First-principles data

At the DFT (r2SCAN) level, a Zn atom (bonded to 4 O at 1.90 to 2.10 Å) in amorphous In-Ga-Zn oxide (In:Ga:Zn = 5:1:3) (defect-free, quenched sample 6) (remark: such values missed their lab check; a learned potential made the glass) shows a ⁶⁷Zn quadrupole coupling constant (C_Q) of -28.3 MHz and a quadrupolar asymmetry of 0.82.